formula, space group, system, theory, remark, result
indium gallium zinc oxide, "P2/m, no. 10", "F at an interstitial site (F_i), Ga and Zn ordered in rows, charge 0, spin 1/2, about Cs symmetry, nucleus: F with 2 Zn at 1.93 Å and 1 Ga at 2.03 Å, part of the defect, 2.31 Å from the atom with the most spin", PBEsol on HSE06 geometries, -, net spin on the atom (in its Voronoi cell) 0.036 electrons
bare bixbyite In2O3(111) surface, -, "ligand transfer O* + Hacac → O-H* + acac*, which hands acac to a top In atom (originally bonded to 5 O), 1.78 nm² cell", rev-vdW-DF2//r²SCAN+rVV10, not checked against measurements, "adsorption energy before reaction (negative if bound) -1.12 eV; reaction energy (from the separated reactants to the product) -1.30 eV; reaction energy (from the separated reactants to the product, in the surface's lowest form found) -1.73 eV"
Al(N(CH3)2)2* → Al(N(CH3)2)* + N(CH3)2* on the Al/Co-terminated CoAl(110) surface, -, -, harmonic transition-state theory on r²SCAN+rVV10//rev-vdW-DF2, the same calculation in rev-vdW-DF2 missed its lab check on barriers; the slab's lower magnetic state isn't used, "log10 of the forward rate constant in s⁻¹ (200 °C) 9.3; log10 of the forward rate constant in s⁻¹ (300 °C) 10.0; log10 of the forward rate constant in s⁻¹ (400 °C) 10.6; log10 of the backward rate constant in s⁻¹ (300 °C, per site at unit coverages) 7.4"
isolated Br⁰–Bi⁰ atom pair, -, lowest electronic state found, scalar-relativistic r²SCAN, -, highest occupied orbital energy (1.4 Å apart) -3.79 eV; highest occupied orbital energy (1.5 Å apart) -3.89 eV; highest occupied orbital energy (1.6 Å apart) -3.99 eV; highest occupied orbital energy (1.8 Å apart) -4.25 eV; highest occupied orbital energy (2 Å apart) -4.55 eV; highest occupied orbital energy (2.2 Å apart) -4.88 eV
interstitial hydrogen in amorphous indium gallium zinc oxide (In:Ga:Zn = 2:1:3), -, "charge +1, as a hydroxyl whose O is bonded to Zn at 1.98 Å, In at 2.17 Å, Zn at 2.19 Å, with the next O 1.49 Å from H", r²SCAN, a learned potential made the glass; this method's wavenumbers just missed their lab check, harmonic O-H stretch wavenumber 2744 cm-1; O-H bond length 1.013 Å; Bader charge of H 0.62 e
α-aluminium oxide, "R-3c, no. 167", "native O interstitial adjacent to H at an interstitial site (O_i–H_i), charge 0, spin 1/2, about C1 symmetry", DD-PBE0 on HSE06 geometries, this charge is never the stable one, net spin on all the Al atoms -0.02 electrons; net spin on all the H atoms 0.01 electrons; net spin on all the O atoms 1.01 electrons
HF adsorbed on Si/Ti-terminated C54-TiSi2(131) (axes a < b < c), -, -, RPBE//rev-vdW-DF2, the same calculation in rev-vdW-DF2 missed its lab check on binding energies, harmonic free energy of adsorption at 10 Pa (200 °C) 0.50 eV; harmonic free energy of adsorption at 10 Pa (300 °C) 0.72 eV; harmonic free energy of adsorption at 10 Pa (400 °C) 0.93 eV
BaNb4O6, "P4/mmm, no. 123", r2SCAN structure, PBEsol + Boltzmann transport with a constant mean free path, the same calculation in r2SCAN missed its lab check, ordinary weak-field Hall coefficient at 295 K (negative if electron-like) (field along a) 0.323 ×10⁻¹⁰ m³/C; ordinary weak-field Hall coefficient at 295 K (negative if electron-like) (field along c) -0.907 ×10⁻¹⁰ m³/C; ordinary weak-field Hall coefficient at 295 K (negative if electron-like) (averaged over directions) -0.087 ×10⁻¹⁰ m³/C
wurtzite-type GaN with lithium substituted on 12.5% and hafnium on 25% of the cation sites, -, "stress-free, one quasi-random Ga30Hf12Li6N48 cell, single domain", HSE06, not checked against measurements, "piezoelectric constant e33 2.69 C/m²; piezoelectric constant e31 -0.48 C/m²; piezoelectric constant e15 -0.17 C/m²; piezoelectric constant e31,f of a clamped film -2.30 C/m²"
amorphous silicon oxycarbide with 9% C and no H (modelled as Si42C10O64), -, "one CO2 molecule, at one cell's lowest site, centred 2.91 Å from the nearest atom of the undisturbed glass, closest contact C to O 2.93 Å, at rest", r²SCAN+rVV10, "the glass is a bond-switching model; for the intact gas, which may also react with the glass", harmonic wavenumber of the guest with the glass held still (7th highest mode) 60 cm-1; harmonic wavenumber of the guest with the glass held still (8th highest mode) 40 cm-1
a free-standing (110) film of 6 cation layers cut from tetragonal (P42/nmc) HfO2, -, "indexed on a 3.6 × 3.6 × 5.2 Å cell, with 1 HCl taken up on each face per 26 Å² cell", r²SCAN+rVV10, "not checked against measurements; the film left that phase as it relaxed, and what it became depends on the search", "excess energy per surface area (mean of both faces, relative to the crystal and free HCl at 0 K) 0.321 J/m²; energy relative to the bulk monoclinic (P21/c) phase and free HCl at 0 K 214.5 meV per cation"
"intermediate in the aqueous oxidation of the Si-Si bond of SiF2-Si on an edge of a ten-atom cage cut from silicon and capped with H, as on a (100) face (a cluster model of silicon) by HO2⁻", -, "3 further explicit waters, etchant at 1 mol/L, multistep oxidation; at this point: adduct", B3LYP-D4/C-PCM, -, Si-Si distance (bond to the leaving group) 2.357 Å; Si-O distance (new bond) 1.800 Å; angle between the new bond and the bond to the leaving group 96 degrees
reaction CH3C(CH2)C(CH3)CH3* → dmbd* + H* on Ru(0001), -, "dmbd: 2,3-dimethylbutadiene", RPBE//rev-vdW-DF2, not checked against measurements, reaction energy (each species adsorbed separately) -0.55 eV
aqueous cleavage of the Si-O bond of Si(OSi(OH)3)2F-OSi(OH)3 (a cluster model of SiO2) by water (helped by H3PO4), -, "3 further explicit waters, etchant at 1 mol/L, associative path", PBE0-D3(BJ)/SMD//B3LYP-D4, this method missed its lab check, "Gibbs energy barrier at 25 °C (largest rise from the reactants or any minimum reached first) 65.4 kJ/mol; log10 of the Eyring rate per bond in s⁻¹ (25 °C, 1 mol/L of etchant) 1.3"
elemental silicon, -, "C at an interstitial site adjacent to a substitutional B impurity (C_i–B_Si), in its lowest form at each charge", HSE06, -, "lowest principal value of the elastic dipole (positive if it expands the crystal) (charge +1, Fermi level at the valence band top) -7.7 eV; middle principal value of the elastic dipole (positive if it expands the crystal) (charge +1, Fermi level at the valence band top) -7.7 eV; highest principal value of the elastic dipole (positive if it expands the crystal) (charge +1, Fermi level at the valence band top) 8.5 eV"
beta-trisilicon tetranitride, "P63/m, no. 176", "C at an interstitial site (C_i), net spin 1 μB at charge +1 and 2 μB at charge 0, in a metastable form at charge 0", HISS, such values missed their lab check, vertical photoionization energy (electron release from charge 0) 4.68 eV; vertical emission energy if radiative (hole capture at charge 0) 1.94 eV